Crystal & Symmetry & System & Functional & Energy of formation [eV] \\
\hline
GST-124 & R-3m & neutral Te vacancy (next to 3 Ge and 3 Te), pure-element reservoirs, 28-atom supercell & DFT-PBEsol & 0.99 \\